1. Mo2CuGa5 in P-4m2: r2SCAN (remark: metallic, and in good metals electrons carry most of the heat) K/μ 1.59, longitudinal sound velocity vL 5.83 km s⁻¹, speed of sound (transverse waves) 3.40 km s⁻¹, average sound velocity 3.78 km s⁻¹, Debye temperature θD 461 K, minimum lattice contribution to the thermal conductivity 1.2 W m⁻¹ K⁻¹
2. magnesium metaphosphate in C2/c: r²SCAN + SOC r2SCAN-calculated gap including spin-orbit effects 6.55 eV